At the PET-OMAD-S (machine-learned potential) level, YSc4 [I4/mmm] shows an elastic stiffness coefficient c44 of 31.11 GPa, a Poisson's ratio from the Hill-averaged bulk and shear moduli of 0.273, a polycrystalline longitudinal elastic wave velocity v_l of 4.741 km s⁻¹, a polycrystalline shear wave velocity of 2.647 km s⁻¹ and a Θ_D (elastic) of 300.4 K.
According to PET-MAD-S 1.6+D3(BJ) (machine-learned potential), ordered Ba0.25Sr0.75S [P4/mmm] has an elastic stiffness coefficient c44 of 25.53 GPa, a Poisson's ratio from the Hill-averaged bulk and shear moduli of 0.235, a polycrystalline longitudinal elastic wave velocity v_l of 5.041 km s⁻¹, a polycrystalline shear wave velocity of 2.967 km s⁻¹ and a Θ_D (elastic) of 319.9 K.
At the EAM (force field) level, Ni3Co3Fe [P63/m] shows an elastic stiffness coefficient c44 of 53.72 GPa, a Poisson's ratio from the Hill-averaged bulk and shear moduli of 0.330, a polycrystalline longitudinal elastic wave velocity v_l of 5.357 km s⁻¹, a polycrystalline shear wave velocity of 2.701 km s⁻¹ and a Θ_D (elastic) of 404.3 K.
At the PET-OMAD-S (machine-learned potential) level, Ta2Na2SeS3 [P3m1] shows an elastic stiffness coefficient c44 of 40.35 GPa, a Poisson's ratio from the Hill-averaged bulk and shear moduli of 0.243, a polycrystalline longitudinal elastic wave velocity v_l of 4.566 km s⁻¹, a polycrystalline shear wave velocity of 2.659 km s⁻¹ and a Θ_D (elastic) of 335.1 K.
At the HSE06 level, Cs2RbAg3As2 [R-3m] shows an elastic stiffness coefficient c44 of 6.53 GPa, an enthalpy of mixing ΔH_mix from the R-3m end members Cs3Ag3As2 and Rb3Ag3As2 of 19.52 meV atom⁻¹, a Poisson's ratio from the Hill-averaged bulk and shear moduli of 0.374, a polycrystalline longitudinal elastic wave velocity v_l of 2.292 km s⁻¹, a polycrystalline shear wave velocity of 1.029 km s⁻¹ and a Θ_D (elastic) of 107.1 K.
According to r2SCAN, AlCd2AgS4 [I-42m] has an elastic stiffness coefficient c44 of 26.16 GPa, an ω_max(Γ) of the simulation cell of 427.5 cm⁻¹, a Poisson's ratio from the Hill-averaged bulk and shear moduli of 0.368, a polycrystalline longitudinal elastic wave velocity v_l of 4.545 km s⁻¹, a polycrystalline shear wave velocity of 2.076 km s⁻¹ and a Θ_D (elastic) of 244.0 K.
At the MACE-MPA-0 (machine-learned potential) level, Rh3TaTi2 [P4/mmm] shows an elastic stiffness coefficient c44 of 64.43 GPa, a Poisson's ratio from the Hill-averaged bulk and shear moduli of 0.369, a polycrystalline longitudinal elastic wave velocity v_l of 5.183 km s⁻¹, a polycrystalline shear wave velocity of 2.361 km s⁻¹ and a Θ_D (elastic) of 319.8 K.
At the PET-MAD-S 1.6 (machine-learned potential) level, Nb4Ta5Zr [P4/mmm] shows an elastic stiffness coefficient c44 of 35.31 GPa, a Poisson's ratio from the Hill-averaged bulk and shear moduli of 0.391, a polycrystalline longitudinal elastic wave velocity v_l of 3.561 km s⁻¹, a polycrystalline shear wave velocity of 1.510 km s⁻¹ and a Θ_D (elastic) of 191.5 K.